Calculated properties

crystal; system; theory; remark; result
unmodified HfO2(-111) in the monoclinic phase; ordered monolayer of the amine C8H19N (R-NH2 → RNH2*, R = octyl), Γ = 4.58 molecules nm⁻², 2/cell; rev-vdW-DF2; "this kind of calculation missed its lab check; such changes were mostly too negative"; work function change upon coating (vacuum level shift, no band bending) -2.72 eV
unmodified copper (100); ordered monolayer of the carboxylic acid C19H38O2 (R-COOH → RCOO* + ½ H2, R = octadecyl), Γ = 4.51 molecules nm⁻², 2/cell; rev-vdW-DF2; "this kind of calculation missed its lab check; such changes were mostly too negative"; ΔWF upon coating -0.78 eV
bare α-Al2O3(0001); ordered monolayer of the phosphonic acid C11H25O3P (R-PO(OH)2 → RPO3H* + H*, R = undecyl, H* on a surface anion), 2.56 molecules per nm², 1 per cell; BEEF-vdW on rev-vdW-DF2 geometries; "this kind of calculation missed its lab check; such changes were mostly too negative; protons moved, so the layer isn't quite the equation's product; includes a rearrangement of the surface"; work function change upon coating (vacuum level shift, no band bending) -0.28 eV